Computed values

When the Sn_Ga–Li_Zn complex in indium gallium zinc oxide (space group P2/m) (Ga and Zn ordered in rows, charge +1, spin 1/2, about C1 symmetry) is calculated with PBEsol on HSE06 geometries, the total spin population on the Ga atoms is -0.01 electrons, the total spin population on the In atoms is 0.00 electrons, the total spin population on the Li atoms is 0.00 electrons, the total spin population on the O atoms is 0.94 electrons, the total spin population on the Sn atoms is 0.00 electrons and the total spin population on the Zn atoms is 0.07 electrons.
When Ga on Hf's site next to N on O's site in HfZrO4 (space group Pc) (polar orthorhombic phase, Hf and Zr in alternate (001) planes, charge +1, spin 1/2, on the O site with 2 Hf and 1 Zr at a mean 2.11 Å, about C1 symmetry) is calculated with r2SCAN on HSE06 geometries, the total spin population on the Ga atoms is -0.01 electrons, the total spin population on the Hf atoms is 0.01 electrons, the total spin population on the N atoms is 0.78 electrons, the total spin population on the O atoms is 0.21 electrons and the total spin population on the Zr atoms is 0.00 electrons.
When In on Ga's site next to Mn on Ga's site in wurtzite GaN (space group P63mc) (charge -1, spin 5/2, about Cs symmetry) is calculated with HSE06, the total spin population on the Ga atoms is 0.11 electrons, the total spin population on the In atoms is 0.01 electrons, the total spin population on the Mn atoms is 4.56 electrons and the total spin population on the N atoms is 0.33 electrons.